First-principles data

crystal & symmetry & system & method & remark & result \\
\hline
orthorhombic CaMgCu & Pbcm & neutral magnesium-on-calcium antisite defect, 24-atom cell & r2SCAN meta-GGA & - & mean outward displacement of first-shell atoms from the defect site -0.050 Å; largest displacement magnitude among host-lattice atoms 0.152 Å \\
Sr2Pt2Pd2P3 & I-4m2 & - & DFT (PBEsol) & - & DOS within ~0.2 eV of E$_F$ 0.411 states/eV per atom \\
hexagonal Ti$_3$VC$_2$ & P6$_3$/mmc & manganese dopant on a vanadium site, 1 in 8 & DFT (PBEsol) & doubtful: the cells may differ in a second way, such as a distortion that only some of them made, so their differences needn't come from the stated change & DOS within ~0.4 eV of E$_F$ 0.682 states/eV per atom \\
monoclinic K$_2$TeBr$_4$I$_2$(001) & C2/m & 6.4 Å film & HSE06 hybrid DFT & - & EA 3.72 eV \\
Nb3Mo3SnGe & R3 & Sb substituting for Sn, 1 in 4 & HSE06 hybrid DFT & - & substitutional energy -0.32 eV \\
rhombohedral Mn$_4$CrSe$_8$ & R-3m & germanium dopant on a manganese site (site 1 of 2), 1 in 8 & DFT-LDA & doubtful: it includes the strain energy of another functional's geometry & substitutional energy 0.55 eV \\
tetragonal RuIr(110) & I4$_1$/amd & 8.1 Å film & r2SCAN meta-GGA & - & work function φ 4.45 eV \\
tetragonal ordered W$_{0.625}$Mo$_{0.375}$(110) & P4/mmm & 4.4 Å film & DFT (PBEsol) & - & surface formation energy 3.26 J m-2 \\